Simulation summary

| formula | space group | system | functional | work function [eV] |
|---|---|---|---|---|
| TiNdGe | P4/nmm | (001) surface, 7.8 Å thin film | GGA-PBEsol | 2.4 |
| GaCu7Si2 | I4/mmm | (100) surface, 5.9 Å thin film | r²SCAN | 4.6 |
| Au4Ca5Ge | P4/mmm | (110) surface, 5.0 Å thin film | r2SCAN+SOC | 2.6 |
| Sn4CuAuCo2 | P-3m1 | (10-10) surface, 10.5 Å thin film | HISS | 4.5 |